Simulation summary

- PtPd5GeSi2 (space group Amm2): DFT (PBEsol) elastic Debye temperature 301.0 K
- Cs2AgCuO4 (space group Amm2), neutral Cu vacancy, 32-atom cell: r2SCAN0 calculated gap between filled and empty levels 1.944 eV, net spin moment of the cell 3 μB, largest spin moment on one atom 0.872 μB
- NaZr2AsTe2 (space group R-3m): DFT (PBEsol) density of states within about 0.4 eV of the Fermi level 0.306 states/eV per atom
- Hf2VN3 (hafnium vanadium nitride) (space group P-3m1): HSE12s (remark: doubtful) density of states within about 0.4 eV of the Fermi level 0.382 states/eV per atom
- TiSn3S2Se6 (space group P3m1), Sc substituting for Ti, 1 in 4: HSE06+D3(BJ) (remark: doubtful) net spin moment of the cell 0.000 μB, largest spin moment on one atom 0.000 μB
- Ga2NP (space group Cm), (010) surface, 5.3 Å film: r2SCAN meta-GGA surface energy 0.9 J/m²
- La3W2N6 (lanthanum tungsten nitride) (space group I4/mmm), (101) surface, 7.8 Å film: DFT (PBEsol) work function 3.0 eV
- Pb4Cd2Se5Te (space group P-3m1), (10-10) surface, 3.7 Å film: HSE06 hybrid DFT ionization potential 5.3 eV
- intermetallic YbNi4Au (space group F-43m), neutral vacant Yb site, 24-atom cell, from the pure elements: mBEEF (remark: doubtful: it includes the strain energy of another functional's geometry) defect formation energy 3.7 eV
- Sn2Ge3STe4 (space group Cm), Bi-on-Ge substitution (6-fold site), 1 in 9: HSE06 hybrid DFT calculated widest gap near the Fermi level 0.493 eV, calculated gap between filled and empty levels 0.000 eV
- Al5P3Sb2 (space group Imm2), (100) surface, 6.1 Å film: DFT-LDA (remark: doubtful: it includes the strain energy of another functional's geometry) surface energy 0.9 J/m²
- Pd3Cu2 (space group P4/mmm): EAM (force field) shear modulus (Hill average) 43.86 GPa, Young's modulus (Hill average) 120.4 GPa, elastic constant C11 228.6 GPa, elastic constant C12 104.0 GPa, elastic constant C13 144.2 GPa, elastic constant C33 175.3 GPa
- TaWSi4 (tantalum tungsten silicide) (space group C2/m), neutral B interstitial, 36-atom cell, from the pure elements: BLYP (remark: doubtful: it includes the strain energy of another functional's geometry) defect formation energy 1.3 eV
- Ba2MgZn3Al4 (space group P-4m2), neutral Ba vacancy, 30-atom cell: DFT (PBEsol) density of states within about 0.4 eV of the Fermi level 0.540 states/eV per atom
- MgB4 (space group Pnma): HSE06 hybrid DFT calculated widest gap near the Fermi level 0.712 eV, calculated gap between filled and empty levels 0.712 eV
- intermetallic NiAgCu2Al6 (space group P3m1), Fe-on-Ni substitution, 1 in 4: r2SCAN meta-GGA density of states within about 0.4 eV of the Fermi level 0.214 states/eV per atom